Simulation summary

[r2SCAN+rVV10] CrSb(10-10) grown on Zr5Ge3(10-10): work of separation = 2.79 J/m², shortest distance across = 2.78 Å, contact potential = 1.49 eV